Relaxed structures from a DFT study of these cases:
- an O vacancy with added H near the interface of amorphous Al2O3 on bixbyite In2O3(001)
- an O vacancy near the interface of amorphous Al2O3 on bixbyite In2O3(001)

They can include metastable forms and reference structures, such as a clean host or a free molecule. Learned potentials proposed many of the starting structures, and made any amorphous part.

A periodic cell (Al44HIn48O137, charge +1), relaxed in r2SCAN:
230
Lattice="10.1571 0 0 0 10.1571 0 0 0 26.5713" pbc="T T T"
O 8.829 6.299 0
O 9.406 3.23 0.103
O 6.445 3.896 0.194
O 1.941 4.521 0.192
O 3.965 9.298 0.348
H 1.403 1.022 0.41
In 2.614 7.677 0.984
In 2.622 2.75 1.148
In 0.083 4.882 1.14
In 0.204 9.864 1.113
In 7.625 7.697 1.177
In 7.783 2.617 1.268
In 5.315 5.365 1.252
In 5.235 0.481 1.371
O 9.227 1.207 2.176
O 4.136 3.954 2.191
O 1.171 6.386 2.161
O 6.32 9.025 2.172
O 3.985 6.723 2.325
O 1.719 9.099 2.433
O 3.591 1.301 2.518
O 6.765 6.278 2.526
O 9.089 8.631 2.464
O 1.321 3.589 2.636
O 8.707 4.095 2.56
O 6.436 1.659 2.71
In 2.628 5.187 3.323
In 7.818 0.058 3.396
In 9.948 2.65 3.733
In 0.472 7.724 3.681
In 5.498 7.697 3.69
In 4.856 2.659 3.78
In 2.634 0.119 4.01
In 7.767 5.197 4.105
O 1.332 1.684 4.846
O 6.408 3.643 4.845
O 9.088 6.788 4.82
O 3.989 8.688 4.757
O 8.724 1.235 4.921
O 3.628 4.111 4.909
O 1.718 6.32 4.891
O 6.768 9.14 4.885
O 1.234 9.086 5.23
O 4.067 1.298 5.275
O 9.191 4.006 5.308
O 6.305 6.405 5.258
In 2.664 7.75 6.232
In 7.744 7.75 6.246
In 5.214 9.943 6.224
In 0.144 0.473 6.259
In 2.67 2.678 6.251
In 7.756 2.671 6.264
In 5.206 4.868 6.263
In 0.149 5.563 6.252
O 6.315 1.34 7.198
O 1.266 4.029 7.228
O 4.094 6.418 7.21
O 9.175 9.095 7.198
O 1.711 1.26 7.599
O 6.792 4.112 7.58
O 8.73 6.342 7.574
O 6.403 8.734 7.643
O 3.633 9.186 7.551
O 9.108 1.71 7.675
O 4.018 3.639 7.681
O 1.334 6.798 7.664
In 7.745 0.148 8.424
In 2.683 5.229 8.455
In 0.497 2.689 8.787
In 5.573 2.696 8.799
In 4.862 7.778 8.767
In 9.955 7.775 8.781
In 2.686 0.157 9.121
In 7.772 5.239 9.114
O 4.019 1.731 9.945
O 9.127 3.67 9.886
O 6.425 6.824 9.852
O 1.337 8.753 9.898
O 6.801 1.28 9.955
O 1.721 4.12 10.005
O 3.641 6.372 9.981
O 8.73 9.21 9.955
O 6.375 4.061 10.327
O 9.205 6.433 10.349
O 4.1 9.149 10.326
O 1.264 1.362 10.373
In 5.208 0.532 11.332
In 7.807 2.715 11.288
In 0.161 4.887 11.319
In 5.268 5.615 11.299
In 2.693 7.821 11.309
In 7.74 7.793 11.293
In 0.13 9.996 11.314
In 2.689 2.683 11.362
O 4.15 4.044 12.188
O 6.297 9.139 12.242
O 9.203 1.381 12.386
O 1.256 6.435 12.355
O 6.443 1.821 12.63
O 6.826 6.37 12.624
O 8.787 4.124 12.664
O 4.048 6.892 12.698
O 9.11 8.771 12.662
O 1.701 9.2 12.667
O 1.397 3.664 12.789
O 3.647 1.323 12.861
In 7.694 0.149 13.427
In 2.763 5.285 13.403
In 4.96 2.774 13.837
In 0.426 7.751 13.807
In 10.016 2.745 13.934
In 5.531 7.771 13.934
In 7.921 5.334 14.167
In 2.581 0.086 14.275
O 3.972 4.367 14.845
O 8.965 6.993 14.915
O 6.993 8.994 14.885
O 4.18 9.085 15.024
O 1.106 1.443 15.096
O 6.766 3.608 15.058
O 8.717 1.144 15.201
O 5.842 1.301 15.186
O 2.151 6.307 15.25
O 6.175 6.212 15.28
O 9.397 4.179 15.386
O 1.143 8.929 15.441
Al 7.303 2.045 15.775
Al 8.004 8.09 15.934
Al 0.008 0.194 16.089
Al 4.807 0.216 16.064
Al 6.007 4.753 16.2
O 3.386 1.23 16.308
Al 3.134 4.997 16.3
O 1.69 3.926 16.453
Al 1.766 7.38 16.646
Al 1.942 2.129 16.746
Al 0.133 4.814 16.75
O 9.152 9.068 16.912
O 4.673 4.11 17.166
O 0.238 6.539 17.253
O 7.462 4.9 17.362
O 7.046 7.658 17.355
O 0.643 1.107 17.526
O 7.384 2.118 17.547
O 5.677 10.026 17.529
O 3.096 6.273 17.589
O 1.482 8.591 17.983
Al 9.884 8.103 18.31
Al 8.045 3.546 18.396
O 9.818 3.999 18.37
Al 7.453 6.323 18.371
O 2.459 2.806 18.524
Al 5.903 8.478 18.466
Al 4.176 3.232 18.588
Al 6.606 0.892 18.688
O 4.24 8.234 18.955
Al 0.771 0.675 19.242
Al 3.859 6.419 19.291
O 5.97 6.493 19.272
Al 2.624 8.752 19.287
O 5.075 1.862 19.398
O 8.781 6.941 19.4
Al 1.116 3.573 19.45
O 6.882 9.457 19.561
O 9.774 9.479 19.611
O 6.95 3.93 19.722
O 4.233 4.571 19.725
O 2.472 0.277 19.763
O 7.795 1.483 20.04
O 0.307 2.139 20.145
O 2.241 7.242 20.087
O 1.841 4.708 20.61
Al 5.916 5.273 20.634
Al 8.276 9.809 20.653
Al 3.949 0.993 20.757
Al 6.466 2.549 20.861
O 4.397 6.338 21.22
Al 8.512 6.783 21.193
Al 1.604 6.32 21.417
Al 9.213 2.237 21.451
Al 3.587 4.186 21.481
O 3.084 2.39 21.559
O 5.587 1.164 21.681
O 7.304 5.656 21.741
O 5.419 3.903 21.804
O 7.874 8.35 21.778
O 3.731 9.469 21.767
O 10.035 6.189 21.899
O 9.172 0.527 21.999
O 7.726 2.898 22.105
Al 4.026 7.714 22.245
O 0.11 3.403 22.405
O 2.362 7.321 22.739
Al 1.772 2.831 22.9
O 1.459 0.994 23.047
O 2.699 4.456 23.047
Al 2.906 0.021 23.149
Al 6.846 4.093 23.076
Al 10.01 5.022 23.278
Al 5.836 1.104 23.403
Al 6.992 8.184 23.358
Al 10.087 0.159 23.456
O 5.267 7.636 23.531
O 4.226 0.811 24.028
O 0.123 8.665 23.989
O 6.912 9.909 23.995
O 6.195 2.635 24.184
O 6.253 5.273 24.213
O 8.65 4.389 24.294
O 8.061 7.217 24.38
O 0.8 5.975 24.477
Al 1.776 7.662 24.484
O 1.246 3.224 24.623
O 2.606 9.286 24.607
O 9.235 1.209 24.698
Al 4.883 6.229 24.893
Al 9.695 2.938 25.022
Al 2.348 4.829 25.027
Al 7.565 5.719 25.33
O 3.158 6.693 25.29
Al 7.852 0.292 25.433
O 4.169 4.485 25.394
Al 9.517 7.72 25.39
Al 3.617 0.208 25.608
Al 5.28 3.128 25.626
O 6.079 6.64 26.279
O 0.946 8.031 26.289
O 8.631 9.099 26.29
O 4.129 1.838 26.365
O 6.837 1.094 26.568

A periodic cell (Al44HIn48O137, charge +3), relaxed in r2SCAN:
230
Lattice="10.1571 0 0 0 10.1571 0 0 0 26.5713" pbc="T T T"
O 6.677 4.118 0.041
O 8.819 6.302 0.025
O 1.944 4.487 0.102
O 4.156 9.055 0.143
In 2.604 7.715 1.01
In 0.12 4.873 1.112
In 5.162 0.527 1.173
In 7.849 2.648 1.215
In 2.856 2.921 1.228
In 7.553 7.704 1.191
In 0.048 9.663 1.179
In 5.346 5.415 1.257
O 9.306 1.18 2.066
O 1.185 6.413 2.148
O 6.269 9.1 2.118
O 4.271 4.043 2.299
O 3.98 6.758 2.317
O 1.716 9.185 2.33
O 3.603 1.292 2.485
O 8.761 4.09 2.523
O 6.768 6.296 2.54
O 9.009 8.575 2.538
O 6.452 1.704 2.594
O 1.392 3.633 2.601
In 7.753 0.114 3.368
In 2.671 5.238 3.391
In 10.002 2.668 3.713
In 0.458 7.702 3.719
In 5.501 7.742 3.7
In 4.928 2.633 3.806
In 2.648 0.147 4.001
In 7.787 5.197 4.102
O 3.966 8.704 4.737
O 8.741 1.264 4.843
O 1.356 1.705 4.828
O 6.449 3.653 4.838
O 9.088 6.774 4.833
O 3.655 4.105 4.92
O 1.716 6.34 4.903
O 6.757 9.164 4.863
O 6.309 6.42 5.24
O 1.233 9.103 5.169
O 4.085 1.306 5.257
O 9.227 4.011 5.277
In 0.149 0.487 6.236
In 2.667 7.775 6.246
In 7.743 7.761 6.245
In 5.218 9.957 6.236
In 2.69 2.69 6.266
In 7.784 2.688 6.259
In 5.225 4.888 6.274
In 0.145 5.562 6.284
O 6.333 1.359 7.175
O 1.28 4.038 7.233
O 4.098 6.437 7.203
O 9.184 9.109 7.168
O 3.637 9.207 7.541
O 1.718 1.264 7.579
O 9.127 1.721 7.641
O 6.812 4.128 7.57
O 8.731 6.359 7.572
O 6.408 8.749 7.63
O 4.034 3.656 7.682
O 1.339 6.814 7.659
In 7.757 0.163 8.412
In 2.696 5.242 8.463
In 0.507 2.698 8.787
In 5.588 2.712 8.797
In 4.87 7.793 8.769
In 9.96 7.793 8.782
In 2.691 0.178 9.122
In 7.778 5.255 9.119
O 6.434 6.841 9.841
O 6.816 1.297 9.935
O 4.026 1.753 9.946
O 9.138 3.682 9.877
O 1.343 8.774 9.892
O 8.738 9.226 9.939
O 1.731 4.131 10.011
O 3.652 6.386 9.981
O 6.38 4.075 10.327
O 9.212 6.447 10.344
O 4.105 9.166 10.315
O 1.269 1.379 10.367
In 5.22 0.546 11.315
In 7.826 2.73 11.28
In 0.172 4.905 11.317
In 5.279 5.635 11.295
In 2.694 7.841 11.3
In 7.746 7.808 11.286
In 0.132 10.012 11.309
In 2.692 2.698 11.369
O 4.153 4.072 12.216
O 6.304 9.158 12.231
O 1.266 6.455 12.336
O 9.218 1.398 12.389
O 6.456 1.832 12.606
O 6.831 6.382 12.614
O 8.812 4.138 12.665
O 4.049 6.921 12.694
O 9.107 8.789 12.655
O 1.694 9.214 12.672
O 1.426 3.685 12.823
O 3.649 1.35 12.865
In 7.701 0.172 13.425
In 2.78 5.321 13.401
In 4.983 2.801 13.799
In 0.416 7.758 13.79
In 10.026 2.755 13.937
In 5.531 7.816 13.906
In 7.931 5.347 14.159
In 2.566 0.107 14.267
O 4.119 4.512 14.895
O 8.969 6.999 14.913
O 6.976 9.035 14.881
O 6.747 3.661 15.021
O 4.177 9.135 15.018
O 1.088 1.431 15.12
O 8.706 1.164 15.21
O 5.851 1.369 15.167
O 2.061 6.276 15.222
O 6.242 6.312 15.286
O 9.359 4.143 15.423
O 1.129 8.917 15.466
Al 7.316 2.115 15.765
Al 7.934 8.053 15.909
Al 4.802 0.291 16.023
Al 10.124 0.193 16.098
Al 5.858 4.8 16.077
O 3.383 1.283 16.313
Al 3.089 5.008 16.28
O 1.679 3.917 16.458
Al 1.7 7.407 16.602
Al 1.918 2.121 16.757
Al 0.115 4.813 16.753
O 9.097 9.051 16.899
O 4.629 4.176 17.228
O 7.372 4.947 17.344
O 0.211 6.532 17.269
O 6.952 7.704 17.366
O 5.681 0.009 17.498
O 7.399 2.177 17.548
O 3.076 6.323 17.5
O 0.622 1.099 17.557
O 1.423 8.562 18.026
Al 9.814 8.098 18.284
Al 8.002 3.635 18.372
O 9.8 4.012 18.402
Al 7.304 6.347 18.362
Al 5.873 8.644 18.378
O 2.437 2.82 18.567
Al 4.145 3.285 18.64
Al 6.622 0.979 18.677
O 4.241 8.274 18.827
Al 3.926 6.426 19.088
Al 0.752 0.652 19.267
O 5.848 6.466 19.333
Al 2.634 8.737 19.251
O 5.069 1.906 19.439
O 8.669 6.953 19.371
Al 1.085 3.553 19.472
O 6.836 9.519 19.548
O 9.731 9.463 19.629
O 6.919 3.94 19.736
O 2.466 0.254 19.771
O 4.149 4.644 19.794
O 7.806 1.495 20.076
O 2.426 7.16 20.053
O 0.323 2.128 20.235
Al 8.226 9.812 20.644
Al 3.964 0.975 20.744
Al 5.869 5.259 20.689
O 1.766 4.618 20.754
Al 6.453 2.546 20.876
Al 8.421 6.792 21.143
Al 1.514 6.3 21.267
Al 9.171 2.19 21.468
O 3.112 2.341 21.629
Al 3.62 4.257 21.608
O 4.484 6.188 21.618
O 5.595 1.138 21.709
O 5.421 3.842 21.812
O 7.296 5.627 21.759
O 9.958 6.189 21.813
O 7.784 8.34 21.779
O 3.72 9.436 21.758
O 9.147 0.485 22.014
O 7.729 2.905 22.127
Al 3.893 7.684 22.271
O 2.228 7.174 22.628
O 0.075 3.332 22.669
Al 1.798 2.752 22.871
O 1.461 0.935 23.06
Al 6.827 4.127 23.06
Al 2.965 0.09 23.151
O 2.756 4.279 23.238
Al 9.876 5.087 23.223
Al 10.087 0.088 23.434
Al 5.877 1.113 23.426
Al 7.017 8.189 23.401
O 5.143 7.885 23.798
O 0.071 8.588 23.979
O 6.961 9.9 24.024
O 4.389 0.521 24.138
O 6.166 2.678 24.166
O 6.22 5.352 24.155
O 8.57 4.405 24.276
Al 1.658 7.55 24.332
O 2.656 9.016 24.319
O 0.777 5.862 24.441
O 8.03 7.171 24.41
O 9.264 1.157 24.676
O 1.292 2.897 24.723
Al 9.59 2.926 24.874
Al 4.892 6.187 24.938
Al 2.466 4.9 25.015
Al 4.256 9.099 25.005
O 3.138 6.666 25.156
Al 7.89 0.304 25.441
H 1.712 2.37 25.408
Al 7.504 5.614 25.43
Al 9.458 7.686 25.426
O 4.26 4.565 25.546
Al 5.397 3.19 25.675
O 6.052 6.705 26.284
O 0.925 8.052 26.279
O 8.598 9.085 26.31
O 6.883 1.196 26.493
O 4.301 2.093 26.531
O 9.463 3.224 26.563

A periodic cell (Al44HIn48O137, charge +3), relaxed in r2SCAN:
230
Lattice="10.1571 0 0 0 10.1571 0 0 0 26.5713" pbc="T T T"
O 8.812 6.304 0.037
O 9.433 3.247 0.087
O 6.608 4.149 0.059
O 1.919 4.544 0.149
O 4.06 9.276 0.207
In 2.603 7.729 0.996
In 5.206 0.535 1.212
In 7.798 2.659 1.234
In 2.74 2.936 1.197
In 0.083 4.913 1.162
In 7.552 7.716 1.208
In 0.035 9.674 1.169
In 5.334 5.473 1.306
O 9.279 1.181 2.083
O 4.233 4.027 2.208
O 1.176 6.446 2.162
O 6.269 9.095 2.152
O 1.701 9.201 2.335
O 3.563 1.35 2.375
O 3.97 6.781 2.354
O 9.007 8.585 2.543
O 6.419 1.712 2.618
O 1.349 3.668 2.636
O 8.709 4.101 2.55
O 6.768 6.317 2.566
In 7.761 0.114 3.387
In 2.646 5.265 3.387
In 9.97 2.682 3.727
In 0.454 7.73 3.733
In 5.495 7.761 3.733
In 4.902 2.688 3.783
In 2.635 0.174 3.968
In 7.78 5.218 4.134
O 3.954 8.74 4.735
O 1.349 1.719 4.815
O 6.431 3.671 4.841
O 9.083 6.795 4.845
O 8.729 1.278 4.859
O 3.65 4.133 4.893
O 1.71 6.362 4.914
O 6.754 9.181 4.882
O 4.076 1.326 5.2
O 1.233 9.129 5.172
O 9.215 4.026 5.296
O 6.304 6.439 5.261
In 0.149 0.502 6.246
In 5.205 9.985 6.235
In 2.682 2.705 6.252
In 7.771 2.702 6.272
In 5.219 4.903 6.284
In 0.142 5.58 6.294
In 2.66 7.799 6.252
In 7.741 7.779 6.266
O 6.318 1.377 7.176
O 1.282 4.051 7.228
O 4.092 6.454 7.203
O 9.185 9.122 7.175
O 3.637 9.228 7.54
O 1.723 1.28 7.574
O 9.123 1.733 7.646
O 6.806 4.143 7.576
O 8.729 6.37 7.583
O 6.401 8.77 7.636
O 4.03 3.662 7.666
O 1.338 6.829 7.665
In 7.755 0.174 8.42
In 2.693 5.255 8.466
In 0.51 2.71 8.791
In 5.582 2.724 8.806
In 4.872 7.803 8.776
In 9.961 7.803 8.794
In 2.691 0.188 9.128
In 7.783 5.261 9.131
O 6.437 6.845 9.845
O 6.813 1.307 9.937
O 4.027 1.76 9.946
O 9.14 3.69 9.879
O 1.35 8.779 9.895
O 8.739 9.233 9.942
O 1.736 4.139 10.011
O 3.657 6.391 9.982
O 6.38 4.08 10.33
O 4.106 9.171 10.315
O 1.274 1.388 10.364
O 9.222 6.453 10.353
In 5.222 0.548 11.324
In 7.828 2.735 11.287
In 0.182 4.911 11.331
In 5.282 5.635 11.307
In 2.702 7.839 11.311
In 7.749 7.811 11.293
In 0.139 10.02 11.311
In 2.701 2.705 11.377
O 4.163 4.068 12.229
O 6.307 9.155 12.232
O 9.221 1.4 12.383
O 1.282 6.452 12.362
O 6.46 1.83 12.611
O 6.843 6.378 12.617
O 8.818 4.137 12.662
O 4.059 6.913 12.7
O 9.115 8.794 12.652
O 1.705 9.221 12.664
O 1.435 3.688 12.823
O 3.66 1.343 12.863
In 7.704 0.169 13.424
In 2.798 5.313 13.437
In 4.989 2.784 13.82
In 0.422 7.771 13.788
In 10.038 2.747 13.934
In 5.548 7.793 13.92
In 7.944 5.338 14.169
In 2.589 0.093 14.272
O 4.129 4.481 14.917
O 8.986 6.997 14.906
O 6.996 9.019 14.878
O 6.77 3.624 15.023
O 4.191 9.104 15.018
O 1.111 1.428 15.107
O 8.726 1.152 15.203
O 5.86 1.33 15.178
O 2.141 6.268 15.272
O 6.247 6.273 15.287
O 9.398 4.153 15.399
O 1.153 8.908 15.453
Al 7.323 2.077 15.77
Al 7.979 8.067 15.909
Al 4.819 0.244 16.04
Al 10.154 0.183 16.087
Al 5.887 4.762 16.088
O 3.401 1.249 16.311
Al 3.131 5.002 16.34
O 1.705 3.908 16.473
Al 1.737 7.38 16.631
Al 1.942 2.107 16.751
Al 0.135 4.795 16.753
O 9.135 9.05 16.899
O 4.663 4.124 17.229
O 7.416 4.889 17.325
O 0.223 6.517 17.266
O 7.025 7.683 17.358
O 0.641 1.085 17.537
O 5.679 10.074 17.518
O 7.396 2.12 17.553
O 3.104 6.292 17.604
O 1.441 8.56 18.003
Al 7.387 6.305 18.321
Al 9.838 8.076 18.289
Al 8.01 3.579 18.373
O 9.803 3.981 18.384
Al 5.893 8.537 18.418
O 2.456 2.78 18.561
Al 4.165 3.233 18.624
Al 6.626 0.906 18.679
O 4.257 8.255 18.947
Al 0.761 0.623 19.242
O 5.911 6.411 19.232
Al 3.943 6.426 19.263
Al 2.622 8.71 19.253
O 5.076 1.854 19.445
Al 1.084 3.518 19.445
O 8.713 6.903 19.39
O 9.745 9.437 19.623
O 6.858 9.46 19.561
O 6.931 3.904 19.741
O 2.469 0.228 19.752
O 4.178 4.564 19.807
O 7.796 1.456 20.074
O 2.322 7.194 20.104
O 0.311 2.086 20.182
Al 5.886 5.245 20.642
Al 8.249 9.778 20.65
Al 3.958 0.905 20.73
O 1.8 4.597 20.69
Al 6.441 2.507 20.875
Al 8.458 6.749 21.166
Al 1.557 6.248 21.336
O 4.555 6.419 21.283
Al 9.164 2.178 21.432
Al 3.568 4.044 21.523
O 3.091 2.236 21.643
O 5.574 1.118 21.733
O 5.396 3.87 21.82
O 7.287 5.607 21.795
O 7.817 8.304 21.785
O 3.699 9.479 21.791
O 9.995 6.173 21.878
O 9.136 0.474 22.021
O 7.71 2.873 22.114
Al 3.93 7.732 22.201
O 0.052 3.363 22.464
O 2.354 7.091 22.715
Al 1.694 2.747 22.885
Al 6.85 4.121 23.019
O 1.404 0.962 23.067
O 2.728 4.253 23.115
Al 2.945 0.171 23.164
Al 9.933 5.009 23.243
Al 7.013 8.182 23.383
Al 10.066 0.082 23.453
Al 5.845 1.061 23.451
O 5.144 7.826 23.727
O 0.011 8.553 23.968
O 6.965 9.885 24.02
O 6.149 2.645 24.137
O 4.361 0.481 24.239
O 8.619 4.376 24.31
O 6.174 5.201 24.271
O 2.505 9.114 24.286
O 7.979 7.136 24.421
Al 1.65 7.569 24.357
O 0.88 5.841 24.454
O 9.264 1.151 24.73
O 1.244 3.056 24.668
Al 2.245 4.572 24.949
Al 4.863 6.268 24.945
Al 9.667 2.899 25.004
Al 4.044 8.916 25.087
Al 7.862 0.303 25.45
O 4.06 4.691 25.377
Al 7.521 5.605 25.449
O 3.338 7.146 25.425
Al 9.413 7.707 25.428
Al 5.391 3.501 25.456
H 4.076 1.567 25.611
O 4.299 2.225 26.312
O 6.047 6.716 26.295
O 0.87 8.067 26.291
O 8.554 9.076 26.319
O 6.877 1.159 26.548

A periodic cell (Al44HIn48O137, charge +3), relaxed in r2SCAN:
230
Lattice="10.1571 0 0 0 10.1571 0 0 0 26.5713" pbc="T T T"
O 9.483 3.196 0.006
O 6.675 4.087 0.046
O 8.786 6.263 0.034
O 4.149 8.995 0.148
O 1.988 4.631 0.209
In 2.588 7.641 1.028
In 5.129 0.479 1.198
In 7.847 2.616 1.216
In 2.82 2.896 1.172
In 0.11 4.858 1.159
In 7.566 7.664 1.194
In 0.065 9.566 1.217
In 5.339 5.374 1.28
O 9.305 1.123 2.03
O 6.271 9.061 2.106
O 1.149 6.391 2.203
O 4.245 3.997 2.287
O 3.973 6.715 2.337
O 1.731 9.121 2.38
O 3.575 1.266 2.486
O 8.746 4.046 2.533
O 6.767 6.263 2.545
O 6.446 1.665 2.585
O 1.378 3.581 2.598
O 8.997 8.53 2.57
In 7.749 0.079 3.365
In 2.654 5.192 3.395
In 9.999 2.628 3.719
In 5.497 7.71 3.705
In 4.912 2.603 3.794
In 0.46 7.677 3.767
In 2.647 0.118 4.015
In 7.783 5.166 4.114
O 3.969 8.675 4.748
O 8.739 1.232 4.835
O 1.352 1.674 4.84
O 6.439 3.619 4.832
O 3.651 4.074 4.921
O 1.722 6.301 4.928
O 9.082 6.739 4.852
O 6.753 9.134 4.861
O 6.306 6.391 5.244
O 1.238 9.077 5.203
O 4.085 1.28 5.259
O 9.226 3.979 5.28
In 0.149 0.464 6.25
In 5.217 9.933 6.238
In 2.69 2.664 6.272
In 7.778 2.661 6.258
In 5.22 4.859 6.274
In 0.143 5.531 6.298
In 2.673 7.745 6.261
In 7.738 7.735 6.253
O 6.331 1.336 7.176
O 1.283 4.013 7.24
O 4.105 6.412 7.213
O 9.178 9.087 7.171
O 3.639 9.187 7.549
O 1.718 1.244 7.588
O 9.125 1.702 7.641
O 6.813 4.107 7.569
O 8.731 6.338 7.58
O 6.408 8.729 7.632
O 4.033 3.633 7.684
O 1.339 6.789 7.673
In 7.754 0.145 8.415
In 2.7 5.223 8.471
In 0.505 2.682 8.793
In 5.59 2.696 8.8
In 4.87 7.777 8.776
In 9.962 7.778 8.786
In 2.696 0.165 9.128
In 7.777 5.24 9.123
O 6.437 6.828 9.844
O 6.818 1.287 9.938
O 9.139 3.674 9.877
O 1.345 8.762 9.893
O 8.742 9.216 9.939
O 4.027 1.744 9.95
O 1.731 4.122 10.017
O 3.654 6.373 9.988
O 6.376 4.066 10.328
O 9.215 6.438 10.348
O 4.108 9.155 10.319
O 1.276 1.372 10.37
In 5.22 0.539 11.318
In 7.825 2.728 11.282
In 0.177 4.903 11.323
In 5.283 5.628 11.305
In 2.696 7.83 11.306
In 7.749 7.801 11.286
In 0.137 10.007 11.305
In 2.696 2.696 11.374
O 4.156 4.068 12.229
O 6.307 9.151 12.225
O 9.223 1.399 12.38
O 1.27 6.451 12.355
O 6.456 1.827 12.608
O 6.838 6.381 12.614
O 9.111 8.789 12.65
O 8.809 4.14 12.663
O 4.053 6.915 12.7
O 1.701 9.217 12.665
O 1.431 3.688 12.826
O 3.652 1.347 12.866
In 7.709 0.176 13.407
In 2.787 5.318 13.424
In 4.984 2.796 13.804
In 0.421 7.77 13.79
In 10.022 2.765 13.932
In 5.534 7.817 13.911
In 7.937 5.359 14.166
In 2.568 0.11 14.265
O 4.125 4.509 14.915
O 8.971 7.022 14.916
O 6.978 9.056 14.866
O 6.759 3.651 15.013
O 4.174 9.13 15.024
O 1.097 1.457 15.114
O 8.711 1.181 15.201
O 5.836 1.367 15.182
O 2.109 6.298 15.248
O 6.23 6.299 15.271
O 9.392 4.184 15.4
O 1.134 8.94 15.448
Al 7.307 2.104 15.764
Al 7.959 8.107 15.897
Al 4.792 0.284 16.036
Al 10.138 0.222 16.089
Al 5.851 4.788 16.057
O 3.376 1.28 16.32
Al 3.118 5.043 16.322
O 1.698 3.948 16.478
Al 1.739 7.43 16.613
Al 1.924 2.146 16.749
Al 0.13 4.843 16.744
O 9.112 9.089 16.895
O 4.644 4.168 17.231
O 7.394 4.935 17.305
O 0.238 6.562 17.264
O 6.966 7.738 17.324
O 0.613 1.14 17.548
O 5.657 10.144 17.516
O 7.39 2.166 17.55
O 3.121 6.359 17.552
O 1.432 8.626 17.985
Al 7.339 6.36 18.278
Al 9.835 8.126 18.269
Al 7.995 3.637 18.356
O 9.792 4.032 18.384
Al 5.873 8.609 18.4
O 2.438 2.822 18.572
Al 4.145 3.292 18.633
Al 6.606 0.967 18.675
O 4.246 8.317 18.939
Al 3.934 6.482 19.22
O 5.886 6.462 19.228
Al 2.609 8.767 19.241
Al 0.745 0.687 19.254
O 8.677 6.982 19.319
Al 1.07 3.567 19.444
O 5.056 1.914 19.452
O 6.852 9.517 19.541
O 9.74 9.492 19.635
O 6.913 3.949 19.725
O 2.444 0.28 19.772
O 4.146 4.636 19.808
O 2.309 7.199 20.008
O 7.79 1.503 20.085
O 0.299 2.155 20.223
Al 5.877 5.307 20.647
Al 8.23 9.846 20.634
O 1.764 4.617 20.721
Al 3.932 0.972 20.759
Al 6.428 2.567 20.859
Al 8.416 6.829 21.08
Al 1.515 6.297 21.246
O 4.553 6.467 21.328
Al 9.157 2.252 21.46
Al 3.563 4.14 21.542
O 5.577 1.17 21.719
O 3.08 2.325 21.68
O 7.306 5.664 21.739
O 5.389 3.913 21.806
O 9.952 6.231 21.753
O 7.812 8.371 21.765
O 3.678 9.524 21.793
O 9.14 0.546 22.038
O 7.693 2.929 22.121
Al 3.905 7.772 22.245
O 0.025 3.401 22.65
O 2.264 7.162 22.595
Al 1.758 2.85 22.979
Al 6.777 4.127 23.058
Al 2.985 0.171 23.221
O 1.463 1.006 23.17
O 2.776 4.38 23.161
Al 9.767 5.199 23.186
Al 10.151 0.049 23.344
Al 5.9 1.115 23.424
Al 7.019 8.175 23.372
O 5.146 7.903 23.773
O 0.1 8.618 23.971
O 7.031 9.917 23.987
O 6.181 5.362 24.133
O 4.442 0.509 24.187
O 6.169 2.677 24.163
O 8.542 4.445 24.289
Al 1.69 7.528 24.278
O 2.68 9.004 24.304
O 8.008 7.165 24.401
O 0.516 6.094 24.454
O 1.359 3.172 24.745
O 9.398 1.145 24.794
Al 9.747 3.175 24.887
Al 4.831 6.115 24.945
Al 4.27 9.069 25.012
Al 2.479 4.699 25.055
O 3.085 6.564 25.097
Al 7.455 5.621 25.43
Al 9.528 7.547 25.366
Al 7.85 0.203 25.483
H 10.064 1.072 25.503
O 4.256 4.468 25.539
Al 5.418 3.118 25.703
O 6 6.656 26.279
O 0.925 8.07 26.329
O 8.621 9.021 26.294
O 6.877 1.176 26.472
O 4.32 2.044 26.566
